Computed values

amorphous InGaZnO4, O atom (bonded to 2 In and 2 Zn; 3.19 Å from the defect) at an O vacancy (charge +2; the missing O was bonded to 2 Ga and 1 Zn; nearest metals Ga at 2.3 Å, Zn at 2.6 Å, Ga at 3.0 Å, Ga at 3.4 Å and Zn at 3.4 Å) / LAK on r2SCAN geometries (remark: such values missed their lab check; a learned potential made the glass) / ¹⁷O quadrupolar coupling constant C_Q: 1.67 MHz